## zinc-blende gallium(III) arsenide (space group #216), As antisite on the Ga site neighboring an interstitial H atom (As_Ga–H_i), charge -1, atom: As with 3 Ga at 2.41 Å and 1 As at 2.96 Å, 3.0 Å from the defect
r²SCAN ΔSCF results
remark: such values missed their lab check; one k-point can split like atoms by about 0.3 eV
core-level As 3d binding-energy shift (relative to the perfect crystal): -0.89 eV
initial-state part of the As 3d shift (relative to the perfect crystal): -0.86 eV
final-state (screening) part of the As 3d shift (relative to the perfect crystal): -0.03 eV